harmonic transition-state theory on rev-vdW-DF2 predicts that the elementary step CH$_3$OH* → CH$_3$* + OH* on θ-CuAl$_2$(001) with Al termination (remark: this method missed its lab check on barriers) has a log10 k$_{fwd}$ (s⁻¹) at 200 °C of 3.5, a log10 k$_{fwd}$ (s⁻¹) at 300 °C of 5.4, a log10 k$_{fwd}$ (s⁻¹) at 400 °C of 6.9, a log10 k$_b$ (s⁻¹ per site, unit coverages) at 300 °C of -10.5 and a log10 γ at 300 °C, γ = reaction probability per gas-surface collision of -4.2.